DFT results

## SnSi₅ (#119), Si_{Sn}⁰, supercell of 30 atoms, under silicon-rich conditions
PW91 results
remark: doubtful: it includes the strain energy of another functional's geometry
formation energy: -0.11 eV

## AlInO₃ (#155), In_{Al}⁰, relative to the pure elements, supercell of 40 atoms
PBEsol+D3 results
remark: doubtful: it includes the strain energy of another functional's geometry
formation energy: 3.49 eV

## GeSi₂O₆ (#5), V_{O}⁰ (site 2 of 3), relative to the pure elements, supercell of 36 atoms
PBEsol+D3(BJ) results
remark: doubtful: it includes the strain energy of another functional's geometry
formation energy: 4.21 eV

## ZnMgSe₂ (#166), Hᵢ⁰, relative to the pure elements, supercell of 28 atoms
DFT (PBEsol) results
remark: doubtful: it includes the strain energy of another functional's geometry
formation energy: 0.96 eV

## Ga5PAs2Sb2 (Cm), neutral As-on-Ga antisite (site 3 of 5), 30-atom cell, from the pure elements
DFT (PBEsol) results
formation energy: 1.50 eV

## NiCoSi₄ (#59), Co_{Ni}⁰, relative to the pure elements, supercell of 24 atoms
DFT (PBEsol) results
formation energy: -0.31 eV

## AlGaN₂ (#8), V_{N}⁰ (site 4 of 6), relative to the pure elements, supercell of 36 atoms
DFT (PBEsol) results
formation energy: 5.95 eV

## Mo2S3Se (P-3m1), neutral Se-on-S antisite (site 2 of 3), 36-atom cell, from the pure elements
PET-OMat-S+D3(BJ) (machine-learned potential) results
formation energy: 0.47 eV

## AuRbSe (#63), V_{Rb}⁰, referenced to the elemental phases, 24 atoms per supercell, biaxial ε∥ = +1.6% in (100)
PBE+D3(BJ) results
remark: doubtful: it includes the strain energy of another functional's geometry
formation energy: 3.60 eV

## zinc-blende aluminum antimonide, Sb_{Al}⁰, supercell of 32 atoms, under aluminum-rich conditions
DFT (PBEsol) results
formation energy: 1.93 eV

## In₆N₂As₃Sb (#156), V_{As}⁰ (site 3 of 3), relative to the pure elements, supercell of 36 atoms
DFT-LDA results
remark: doubtful
formation energy: 1.47 eV

## Zr₄HfSe₁₀ (#166), V_{Se}⁰ (site 5 of 5), relative to the pure elements, supercell of 45 atoms
DFT (PBEsol) results
formation energy: 0.49 eV